{"formula": "an isolated pair of neutral Si and Ir atoms", "case": "lowest electronic state found, classical scattering by the repulsive part of the potential, by centre-of-mass energy", "xc": "scalar-relativistic PBE0", "remark": "not checked against measurements", "σ_MT(E = 100 eV) [Å²]": 3.86, "σ_MT(E = 300 eV) [Å²]": 2.44, "σ_MT(E = 1000 eV) [Å²]": 1.29, "σ_MT(E = 3000 eV) [Å²]": 0.656}
{"formula": "indium zinc oxide (amorphous, 1 In per 1 Zn)", "case": "O atom (bonded to 1 In and 3 Zn; 3.10 Å from the defect) at an O vacancy holding one H (charge +1; as H on metal; the missing O was bonded to 1 In and 3 Zn; nearest metals Zn at 1.9 Å, Zn at 2.0 Å, Zn at 2.2 Å, In at 2.4 Å and Zn at 3.0 Å)", "xc": "r2SCAN meta-GGA", "remark": "not checked against measurements; a learned potential made the glass; without the cell's charged background, about 0.2 eV higher per unit of positive charge; with the core hole its sign may differ", "initial-state contribution to the O 1s binding energy shift from the average over O atoms in the defect-free film [eV]": -0.04, "O 1s binding energy shift without final-state effects, relative to the same atom in the absence of the defect [eV]": 0.12}
{"formula": "hydroxylated α-Al2O3(0001) (15.3 bridging OH/nm²)", "case": "surface O atom (bonded to 2 H and 2 Al; donating an H bond to Cl, donating 2 H bonds to O; level with the adsorbate-free surface's top heavy atom) beside reacted HCl (split into Cl (with no bond to the surface) and H (on O)), surface concentration Γ = 0.73 nm⁻²", "xc": "PBEsol ΔSCF on r²SCAN+rVV10 geometries", "remark": "its lab check passed, but had no case like this; other products may be lower", "O 1s XPS binding energy referred to the vacuum level of the surface before adsorption and calibrated to a single measured peak [eV]": 537.26, "ΔBE(O 1s) vs. the substrate peak [eV]": 2.92}
{"formula": "NH2/NH-terminated amorphous Si3N4 (4.3 NH2/nm², 4.3 NH/nm²)", "case": "inhibitor layer of benzoic acid (bound by PhCOOH + NH2* → C7H5O2* + NH3), simulation cell cross-section 1.16 nm²", "xc": "optB88-vdW//r²SCAN+rVV10", "remark": "r2SCAN+rVV10 missed its lab check on layers' densities and losses; one patch of a glass that a learned potential made; the slab has a lower form", "saturation uptake per unit area, until sites run out or further molecules gain over 0.6 eV less than the first [molecules per nm²]": 4.3}
{"formula": "amorphous In-Ga-Zn oxide (In:Ga:Zn = 4:2:3)", "case": "O atom (bonded to 1 Ga and 3 Zn at 1.89 to 2.09 Å), defect-free, quenched sample 3", "xc": "r2SCAN meta-GGA", "remark": "such values missed their lab check; a learned potential made the glass", "¹⁷O quadrupole coupling C_Q (eQV_zz/h) [MHz]": -3.27, "η_Q": 0.36}
{"formula": "the reaction CHCHC* → CCHC* + H* on Ru(0001)", "xc": "harmonic transition-state theory on optB88-vdW//rev-vdW-DF2", "remark": "the same calculation in rev-vdW-DF2 missed its lab check on barriers", "log₁₀ of the forward rate constant k_f (s⁻¹) at 200 °C": 6.7, "log₁₀ of the forward rate constant k_f (s⁻¹) at 300 °C": 7.9, "log₁₀ of the forward rate constant k_f (s⁻¹) at 400 °C": 8.7, "log10 of the reverse rate constant in s⁻¹ at 300 °C, per site at unit coverages": 8.4}
{"formula": "initially bare bixbyite In2O3(111), after replacing 3.4 O per nm² by S", "case": "1.78 nm^2 surface supercell", "xc": "r²SCAN+rVV10", "average Bader charge on added S atoms coordinated to 3 In [e]": -0.90, "mean S-In bond length for added S bonded to 3 In [Å]": 2.519}
{"formula": "dried non-crystalline SiO2 with strained, surface-exposed Si and free OH at an areal density of 1.4 nm⁻²", "case": "N atom (in C2H6N; bonded to 2 C, and to Si of the surface) of reacted Ta(NMe2)5 (split into C8H24N4Ta (on O) and C2H6N (on Si)), surface concentration Γ = 0.69 nm⁻²", "xc": "r²SCAN ΔSCF on r²SCAN+rVV10 geometries", "remark": "its lab check passed, but had no case like this; one small patch, and a learned potential made the glass; the surface is metastable, as it has a lower form; other products may be lower", "N 1s XPS binding energy referred to the vacuum level of the surface before adsorption and calibrated to a single measured peak [eV]": 404.49}
{"formula": "Si(001)-2×1 surface without adsorbates", "case": "band of the symmetric Si-H stretch of SiH3 bonded to Sn (one mode per cell) at the reacting site after the step SiH4(g) → SiH3* + H* (at the two atoms of one dimer (bare Si and bare Sn)), supercell cross-section 2.4 nm²", "xc": "rev-vdW-DF2", "remark": "the product may have lower forms", "average length of the stretching bonds [Å]": 1.497}
{"formula": "Pca2₁ HfO2", "case": "(111) film at -1% in-plane biaxial strain, single-domain switching, polar and nonpolar (spacer) layers trading places", "xc": "HSE06 on r²SCAN+rVV10 geometries", "remark": "not checked against measurements; may be too low, as this method's own top may lie elsewhere; another path to the same state is lower", "ferroelectric switching barrier [meV per formula unit]": 59.8}
{"formula": "amorphous phase of InGaZnO4 (270 K/ps quench)", "case": "Zn atom (bonded to 5 O; to 4 O without the defect; 2.57 Å from the defect) at interstitial H (charge -1; as a hydroxyl; nearest metals Ga at 2.5 Å, Ga at 2.6 Å, Zn at 2.6 Å, In at 2.7 Å and Ga at 2.8 Å)", "xc": "HSE06 on r²SCAN geometries", "remark": "such values missed their lab check; a learned potential made the glass; it may ionize in a larger cell; metals trap two of the electrons, and in HSE06 such forms are almost never as stable as charge +1; includes a lasting rearrangement of the glass", "electric quadrupole interaction constant C_Q(⁶⁷Zn) [MHz]": -30.1}
{"formula": "the gas-phase oxidative addition Rh(CH2CHCH2)(CO) + H2O → RhH(CH2CHCH2)(OH)(CO)", "xc": "PW6B95-D3(BJ)//ωB97X-D3(BJ)", "remark": "the same calculation in ωB97M-V missed its lab check on activation energies", "singlet TS enthalpy relative to isolated reactants (T = 298 K) [kJ/mol]": 54.3}